Q: What does DFT-r2SCAN give for niobium manganese iron silicide (Nb₂MnFe₂Si) [Cmcm]?
A: The ΔEf is -0.36 eV atom⁻¹.

Task: estimate the r2SCAN+rVV10 result for Si₄O₇Te [Cm].
Answer: ΔEf -2.62 eV atom⁻¹

Q: What does DFT-r2SCAN give for TiGe3O6 [R3]?
A: The ΔEf is -1.97 eV atom⁻¹.

Q: What does r2SCAN+rVV10 give for ordered Cd₀.₅Zn₀.₅Se [P4̄m2]?
A: The ΔEf is -0.76 eV atom⁻¹.

Task: estimate the r2SCAN+rVV10 result for (COS)(CO2)7 [P21].
Answer: ΔEf -1.27 eV atom⁻¹

Q: What does HSE06+D3 give for CaCdIn(OH)S₃ [R3m]?
A: The ΔEf is -1.36 eV atom⁻¹.

Task: estimate the DFT-r2SCAN result for Ti4C2S3 [P63/mmc].
Answer: ΔEf -1.28 eV atom⁻¹

Q: What does DFT-r2SCAN give for Co8Pt16BP3 [P4mm]?
A: The ΔEf is -0.20 eV atom⁻¹.

Q: What does r2SCAN+U give for MgFeO2 [Amm2]?
A: The ΔEf is -2.18 eV atom⁻¹.

Task: estimate the DFT-r2SCAN result for BaLa₂Sc₂Si₂S [P4/nmm].
Answer: ΔEf -1.10 eV atom⁻¹

Task: estimate the DFT-r2SCAN result for iridium platinum germanide (IrPt₃Ge₄) [P2₁/m].
Answer: ΔEf -0.46 eV atom⁻¹

Q: What does DFT-HSE06 give for NaY15In15AsO48 [P1]?
A: The ΔEf is -2.54 eV atom⁻¹.

Q: What does r2SCANh give for RbZr2N3 [P-3m1]?
A: The ΔEf is -1.51 eV atom⁻¹.

Q: What does DFT-r2SCAN give for Ti₂BN [Cmcm]?
A: The ΔEf is -1.45 eV atom⁻¹.

Q: What does DFT-r2SCAN give for Li2NpGe2 [I4/mmm]?
A: The ΔEf is -0.51 eV atom⁻¹.

Task: estimate the DFT-r2SCAN result for cesium yttrium iridium silicide (CsYIr₄Si₄) [P4/mmm].
Answer: ΔEf -0.84 eV atom⁻¹